Simulation summary

DFT-r2SCAN run on tetragonal FePd7 (I4/mmm) finished: shear modulus = 66 GPa, tensile modulus = 177 GPa
r²SCAN, for the best-conducting or the mean polarisation run on cubic Ti2NbSn (Fm-3m) (remark: above a zero of ε1 at 0.50 eV that is too damped to count) finished: lowest plasmon energy ħω_p (highest-conductivity or averaged polarization) = 18.38 eV